DFT results

r²SCAN gives tetragonal Sr5Bi2O2 (P4/mmm) a C33 of 88.19 GPa, a C44 of 26.51 GPa, a Hill-averaged Poisson ratio of 0.257, a polycrystalline longitudinal sound velocity of 3.805 km/s, a transverse elastic wave velocity in the polycrystal of 2.177 km/s and a Debye temperature from elastic wave velocities of 234.2 K. GGA-PBEsol predicts that trigonal CsMoTeO6 (P312) has a C33 of 36.07 GPa, a C44 of 10.06 GPa, a Hill-averaged Poisson ratio of 0.318, a polycrystalline longitudinal sound velocity of 4.008 km/s, a transverse elastic wave velocity in the polycrystal of 2.072 km/s and a Debye temperature from elastic wave velocities of 263.4 K. GGA-PBEsol predicts that V3CoNi2 (P4/mmm) has a C33 of 377.8 GPa, a C44 of 139.9 GPa, a Hill-averaged Poisson ratio of 0.337, a polycrystalline longitudinal sound velocity of 6.589 km/s, a transverse elastic wave velocity in the polycrystal of 3.270 km/s and a Debye temperature from elastic wave velocities of 485.9 K. GGA-PBEsol gives Cs2K2CdAs2 (R-3m) a C33 of 33.72 GPa, a C44 of 3.76 GPa, a maximum zone-centre vibrational frequency of the computational cell of 256.9 1/cm, a Hill-averaged Poisson ratio of 0.320, a polycrystalline longitudinal sound velocity of 2.544 km/s and a transverse elastic wave velocity in the polycrystal of 1.310 km/s. GGA-PBEsol gives tetragonal Y2Sc2Ge2N (I4/mmm) a C33 of 192.3 GPa, a C44 of 47.53 GPa, a Hill-averaged Poisson ratio of 0.229, a polycrystalline longitudinal sound velocity of 6.024 km/s, a transverse elastic wave velocity in the polycrystal of 3.571 km/s and a Debye temperature from elastic wave velocities of 438.1 K. r²SCAN predicts that WC-type molybdenum monocarbide has a C33 of 899.7 GPa, a C44 of 264.5 GPa, a Hill-averaged Poisson ratio of 0.213, a polycrystalline longitudinal sound velocity of 9.038 km/s, a transverse elastic wave velocity in the polycrystal of 5.456 km/s and a Debye temperature from elastic wave velocities of 824.4 K. In the lab, MoC (hexagonal) shows a Poisson's ratio of 0.204. In the lab, MoC (phase not stated) shows a Debye temperature of 620 K. GGA-PBEsol gives hexagonal Rb2KAs (P63/mmc) a C33 of 26.56 GPa, a C44 of 5.47 GPa, a Hill-averaged Poisson ratio of 0.284, a polycrystalline longitudinal sound velocity of 2.700 km/s, a transverse elastic wave velocity in the polycrystal of 1.484 km/s and a Debye temperature from elastic wave velocities of 144.4 K. GGA-PBEsol gives tetragonal Ag3Cu2 (I4/mmm) a C33 of 148.2 GPa, a C44 of 63.31 GPa, a Hill-averaged Poisson ratio of 0.368, a polycrystalline longitudinal sound velocity of 4.241 km/s, a transverse elastic wave velocity in the polycrystal of 1.937 km/s and a Debye temperature from elastic wave velocities of 266.3 K. r²SCAN gives NaLi3B4C4 (P-6m2) a C33 of 215.6 GPa, a C44 of 37.66 GPa, an excess enthalpy over a mechanical mixture of P-6m2 NaBC and P-6m2 LiBC of 30.66 meV/atom and a Hill-averaged Poisson ratio of 0.198. GGA-PBEsol predicts that RhPt4Cu7 (P-3m1) has a C33 of 340.0 GPa, a C44 of 65.20 GPa and a Hill-averaged Poisson ratio of 0.328. GGA-PBEsol gives rhombohedral Sc4RhInGa2 (R-3m) a C33 of 179.4 GPa, a C44 of 29.54 GPa, a Hill-averaged Poisson ratio of 0.337, a polycrystalline longitudinal sound velocity of 4.816 km/s, a transverse elastic wave velocity in the polycrystal of 2.388 km/s and a Debye temperature from elastic wave velocities of 301.2 K. HISS predicts that BaGa4O7 (P63/m) has a C33 of 299.5 GPa, a C44 of 69.69 GPa, a Hill-averaged Poisson ratio of 0.297, a polycrystalline longitudinal sound velocity of 6.742 km/s, a transverse elastic wave velocity in the polycrystal of 3.626 km/s and a Debye temperature from elastic wave velocities of 518.5 K. r²SCAN predicts that tetragonal Nb2FePtSn2 (I-42d) has a C33 of 279.3 GPa, a C44 of 71.38 GPa, a Hill-averaged Poisson ratio of 0.314, a polycrystalline longitudinal sound velocity of 5.205 km/s, a transverse elastic wave velocity in the polycrystal of 2.708 km/s and a Debye temperature from elastic wave velocities of 338.7 K. GGA-PBEsol gives tetragonal YRh4Ge2 (P42/mnm) a C33 of 303.9 GPa, a C44 of 81.24 GPa and a Hill-averaged Poisson ratio of 0.347. GGA-PBEsol predicts that V2Pt3Zn (P4/mmm) has a C33 of 356.9 GPa, a C44 of 126.5 GPa, a Hill-averaged Poisson ratio of 0.284, a polycrystalline longitudinal sound velocity of 5.173 km/s, a transverse elastic wave velocity in the polycrystal of 2.839 km/s and a Debye temperature from elastic wave velocities of 392.3 K. GGA-PBEsol predicts that Mo3Cr (P4/mmm) has a C33 of 487.9 GPa, a C44 of 95.00 GPa, a Hill-averaged Poisson ratio of 0.313, a polycrystalline longitudinal sound velocity of 6.639 km/s, a transverse elastic wave velocity in the polycrystal of 3.465 km/s and a Debye temperature from elastic wave velocities of 474.9 K.